Within DFT-r2SCAN, Ta$_{15}$C$_{13}$ (R-3m) is found to have a shear modulus of 200 GPa and a Young's modulus E of 496 GPa. KW$_{5}$ReAsTe$_{7}$ (Pm) was studied in DFT-r2SCAN, where its cell volume per atom equals 29 Å^3/atom. TiFeCo (Imma) was studied in DFT-r2SCAN, where its current spin polarization (I$_{maj}$ − I$_{min}$)/(I$_{maj}$ + I$_{min}$) equals 38 %, its smallest principal plasma frequency equals 3.54 eV, its ħω_p (largest principal component) equals 3.78 eV, its ρλ equals 11.6 10⁻¹⁶ Ω m², its best-axis ρλ product equals 10.6 10⁻¹⁶ Ω m² and its (ρλ)_max (worst axis) equals 13.3 10⁻¹⁶ Ω m². Ag4Nb5MoO15F5 (P1) was studied in r2SCAN+rVV10, where its total magnetic moment per atom equals 0.0 μB/atom. hematite (Fe$_{2}$O$_{3}$) was studied in DFT-HSE06, where its calculated energy gap equals 3.4 eV. Measurements on it find a band gap of 2.2 eV (hematite, direct). The (100) facet of Na$_{3}$LiMo$_{6}$Se$_{8}$ (P-1) was studied in DFT-r2SCAN, where its specific surface energy equals 0.4 J/m2. Within DFT-r2SCAN, interstitial H in Ta3VOs4Ir4Zn4 (P-43m) is found to have a H–host binding energy for a single guest atom of -1.05 eV, a ΔV on adding one H atom of 3.7 Å3 and a Δμ$_{tot}$ of the cell upon incorporation of a single H atom of 1.08 μ_B. Ca$_{3}$In$_{2}$P$_{4}$ (C2/c) was studied in the study of doping limits (r2SCAN, against HSE06's band edges), where its p-type dopability limit above the valence band edge equals -0.24 eV and its CBM energy minus n-type Fermi-level pinning energy equals 0.50 eV. Within DFT-r2SCAN, HfZrTi$_{6}$N$_{8}$ (Fm-3m) is found to have an enthalpy of formation of -1.9 eV/atom. Within r2SCAN+rVV10, InSe (Pnnm) is found to have a volumetric mass density of 6.12 g/cc, a formation energy ΔE$_{cp}$ relative to the most competing phases of 16 meV atom⁻¹ and a cohesion energy of 3.31 eV/atom. In experiments on InSe (rhombohedral, R3m), the density is 5.59 g/cm³. Within PET-MAD, on structures that it relaxed and DFT didn't, the (100) facet of Sc$_{6}$Rh$_{8}$Pb$_{3}$ (P4/mmm) (remark: on the Sc7Rh8Pb2 side of (100), O next to Rh and Sc, H to Rh) is found to have a H$_{2}$O dissociation final-state energy E$_{FS}$ (adjacent fragments, ML potential energies and geometries) of -2.82 eV. Within DFT-r2SCAN, NiZnAs (Pnma) is found to have a total magnetic moment per atom of 0.0 μB/atom.